Simulation summary

At the r2SCAN+rVV10 level, a Fm-3m Pt(110)/P-3m1 La2O3(01-11) stack shows a shortest interatomic distance across the interface of 2.05 Å and an interfacial dipole shift of 1.95 eV.
At the r2SCAN+rVV10 level, a Pnma Ru4Si3(001)/R-3m GaGeTe(0001) stack shows a shortest interatomic distance across the interface of 2.72 Å and an interfacial dipole shift of 0.475 eV.
According to r2SCAN+rVV10, an I4/mmm HfH2(112)/I41/amd HfSiO4(110) stack, lattice match 2 has a shortest interatomic distance across the interface of 2.16 Å and an interfacial dipole shift of -0.548 eV.
According to r2SCAN+rVV10, an Im-3m Nb(110)/I4/mmm Bi2O2Te(101) stack has a shortest interatomic distance across the interface of 1.98 Å and an interfacial dipole shift of 1.31 eV.
At the r2SCAN+rVV10 level, P63/mmc Pr(0001) on Pnnm CaBr2(010) shows a shortest interatomic distance across the interface of 3.08 Å and an interfacial dipole shift of -0.503 eV.
According to r2SCAN+rVV10, a Fm-3m InTe(100)/F-43m AlAs(110) stack has a shortest interatomic distance across the interface of 2.61 Å and an interfacial dipole shift of -0.332 eV.
According to r2SCAN+rVV10, an I4/mmm Gd2BiO2(001)/P-3m1 ZrSe2(0001) stack has a shortest interatomic distance across the interface of 2.77 Å and an interfacial dipole shift of -1.22 eV.
At the r2SCAN+rVV10 level, a P4/mmm MnIr(110)/P4/nmm WO3(001) stack shows a shortest interatomic distance across the interface of 2.15 Å and an interfacial dipole shift of -1.16 eV.
At the r2SCAN+rVV10 level, a Fd-3m HfMo2(110)/F-43m ScPtSb(110) stack shows a shortest interatomic distance across the interface of 2.63 Å and an interfacial dipole shift of -0.122 eV.
At the r2SCAN+rVV10 level, Fddd TiGe2(111) on Pnnm FeP2(010) shows a shortest interatomic distance across the interface of 2.25 Å and an interfacial dipole shift of -0.780 eV.
According to r2SCAN+rVV10, I4/mmm MoSi2(101) on R-3 ZnTiO3(0001), fit 2 has a shortest interatomic distance across the interface of 1.77 Å and an interfacial dipole shift of 1.40 eV.
According to r2SCAN+rVV10, a Pm-3m NiAl(110)/P21/c HfO2(10-1) stack has a shortest interatomic distance across the interface of 1.81 Å and an interfacial dipole shift of 1.14 eV.
According to r2SCAN+rVV10, a Fm-3m Au(100)/C2/m Y2Si2O7(110) stack has a shortest interatomic distance across the interface of 2.31 Å and an interfacial dipole shift of 0.679 eV.
At the r2SCAN+rVV10 level, an I4/mmm MoSi2(001)/R-3m BaSiF6(10-10) stack shows a shortest interatomic distance across the interface of 1.88 Å and an interfacial dipole shift of 0.931 eV.
At the r2SCAN+rVV10 level, a Fm-3m Au(111)/P-3m1 BaMg2P2(0001) stack shows a shortest interatomic distance across the interface of 2.52 Å and an interfacial dipole shift of 1.79 eV.
At the r2SCAN+rVV10 level, an I4/mmm Ba2PbO4(110)/P3121 GeO2(10-10) stack shows a shortest interatomic distance across the interface of 1.74 Å and an interfacial dipole shift of -1.71 eV.